Computed values

| compound | system | method | remark | result |
|---|---|---|---|---|
| a 6-atom Sb cluster on bare Ge(100), with buckled dimers (p(2×2)) | lowest form found, unreacted with the surface | r2SCAN+rVV10 | this method missed its lab check | average energy per atom needed to remove all atoms of the cluster from the surface to vacuum as free atoms 3.23 eV; fragmentation energy into adsorbed clusters of 4 and 2 atoms -0.01 eV; fragmentation energy into adsorbed clusters of 3 and 3 atoms 1.13 eV |
| 5-atom niobium nucleus on α-cristobalite SiO2(101) bearing 4.9 single (non-geminal) silanols per nm² | most stable structure located, not reacted with the substrate | PBEsol | the same calculation in r2SCAN+rVV10 missed its lab check; may include a change of the surface itself; rests on an intact structure that is metastable against reacting with the surface; the program warned about an electronic state | average energy per atom needed to remove all atoms of the cluster from the surface to vacuum as free atoms 4.85 eV |
| niobium cluster (n = 3) on a bare AlN(10-10) substrate | most stable structure located, not reacted with the substrate | rev-vdW-DF2 | the same calculation in r2SCAN+rVV10 missed its lab check; the program warned about an electronic state; the flat form isn't level | average energy per atom needed to remove all atoms of the cluster from the surface to vacuum as free atoms 5.47 eV |
| supported Ni_6 cluster on NH2- and NH-covered β-Si3N4(10-10) (4.5 and 4.5 per nm², respectively) | most stable structure located, not reacted with the substrate | rev-vdW-DF2 | the same calculation in r2SCAN+rVV10 missed its lab check; an atom lies within the surface; the program warned about an electronic state | average energy per atom needed to remove all atoms of the cluster from the surface to vacuum as free atoms 3.14 eV |
| a 3-atom Sn cluster on TiN(111), with a full layer of F in the places of the next N | lowest form found, unreacted with the surface | r2SCAN+rVV10 | this method missed its lab check; an idealized termination | average energy per atom needed to remove all atoms of the cluster from the surface to vacuum as free atoms 2.02 eV |
| a 6-atom Nb cluster on Pt(111) | lowest form found, unreacted with the surface | PBEsol | the same calculation in r2SCAN+rVV10 missed its lab check; the program warned about an electronic state | average energy per atom needed to remove all atoms of the cluster from the surface to vacuum as free atoms 7.31 eV |
| tin cluster containing 4 atoms, supported on rhodium(111) | most stable structure located, not reacted with the substrate | PBEsol | the same calculation in r2SCAN+rVV10 missed its lab check; the program warned about an electronic state | average energy per atom needed to remove all atoms of the cluster from the surface to vacuum as free atoms 5.11 eV |